- NaAg7Cd4Si4S16 in P1: r²SCANh volume 22.4 Å³/atom
- Al7CrTa16O48 in Fmmm: r²SCAN largest atomic moment 2.44 μB, magnetisation 0.00 T, lead of parallel spins over the best other order -68 meV per magnetic atom